Calculations on a (001) film of MgS (about 10 Å thick, with Ca for the outermost Mg) with HSE06@PBE yield a theoretical smallest direct gap of 3.901 eV.
Calculations on monoclinic MgCdZn2O4(0 1 0) [Cm] (5.0 Å film) with PBEsol yield an IP of 5.78 eV.
Calculations on triclinic Ga4TeS3Se2 [P1] with MACE-MPA-0 (machine-learned potential) yield a polycrystalline transverse sound velocity of 2.134 km/s and a θ_D^el of 238.3 K.
With PBEsol, we obtain for a neutral Si vacancy (site 5 of 11) in Ge3Si11 [R3m] (42-atom cell, Si-rich) an energy of formation of 3.06 eV.
Calculations on a sheet of SrPbBr2I2 [C2/m] (2 layers) with PBE+D3(BJ) yield an average nearest-neighbor distance of 3.118 angstrom, a geometric thickness (center to center of the outermost atoms) of 10.66 angstrom and an average interlayer spacing of 6.810 angstrom.
With PBE0, we obtain for Be2SiGeAs4 [I-4] a theoretical max. energy gap near E_F of 1.867 eV and a theoretical E_LUMO − E_HOMO of 1.867 eV.
With WC, we obtain for orthorhombic GeSi5(1 0 0) [Imm2] (7.7 Å film, hydrogen-capped) an electron affinity of 3.54 eV.
Calculations on orthorhombic KRb3Hg2O4 [Amm2] with PBE yield a D_calc of 5.042 g/cm3, an average nearest-neighbor distance of 2.297 angstrom, an a-axis lattice constant of 5.923 angstrom, a unit cell dimension b of 5.930 angstrom and a c of 14.27 angstrom.
With PBE, we obtain for hexagonal Ba3N [P63/mcm] an a-axis lattice constant of 7.718 angstrom and a c of 7.030 angstrom. When it is measured, a = 7.642, c = 7.05 Å (293 K).
With MACE-MPA-0 (machine-learned potential), we obtain for monoclinic VW2SiGe5 [Cm] a volume of 14.9 A^3/atom.
With r2SCAN, we obtain for Ga substituting for Sn (site 1 of 2) in MgZnSn4O10 [Amm2] (1 in 12) a largest local spin magnetic moment μ_spin of 0.130 μB.
Calculations on the (11-20) surface of In2GaAs3 [P3m1] (8.5 Å film) with LDA yield an IP of 5.11 eV.
Calculations on a neutral missing Sb atom (next to 1 Al and 3 Ga) in monoclinic Ga2Al3PSb4 [Cm] (30-atom cell, from the pure elements) with PET-OMat-S (machine-learned potential) yield an energy of formation of 2.55 eV.
With PBEsol, we obtain for zinc-blende CdSe(1 1 0) [F-43m] (10.8 Å film) a surface energy per unit area of 0.34 J/m².
With PBEsol, we obtain for monoclinic Ir4ZnAlB4 [C2/m] a volume of 11.1 A^3/atom.
With PBEsol, we obtain for cubic Fe(0 0 1) [Fm-3m] (13.6 Å film) (remark: doubtful) an average nearest-neighbor distance of 2.358 angstrom, a separation of the film's two opposite outermost atomic planes of 11.82 angstrom and a minimum atomic pair distance r_min of 2.338 angstrom.
With PET-OMat-S (machine-learned potential), we obtain for the (010) surface of TaW2 [Fmmm] (4.6 Å film) a surface energy per unit area of 2.80 J/m².
Calculations on orthorhombic Mg2Ge2C2SeS [Fmm2] with rSCAN (remark: doubtful) yield a harmonic average of the effective mass of holes over crystal directions of 0.822 mₑ.
With HSE06@PBE, we obtain for trigonal CdHgZnS3(11-20) [P3m1] (4.1 Å film) a theoretical smallest direct gap of 2.842 eV.
With r2SCAN, we obtain for the (010) surface of Na6ZnGe2 [C2/m] (5.2 Å film) a work function Φ of 2.25 eV.
Calculations on the (010) surface of Ru2PAs [Pmc21] (6.5 Å film) with PBEsol yield a DOS within ~0.2 eV of E_F of 0.581 states/eV per atom.
Calculations on the (10-10) surface of TiPdGe [P-62m] (15.1 Å film) with vdW-DF-cx yield a work function Φ of 4.34 eV.
Calculations on CuAu-ordered In0.5Ga0.5P [P-4m2] with PET-OMat-S (machine-learned potential) yield a volume of 23.6 A^3/atom.
With PBE, we obtain for trigonal EuAl2Si2(11-20) [P-3m1] (4.2 Å film) a largest local spin magnetic moment μ_spin of 6.582 μB.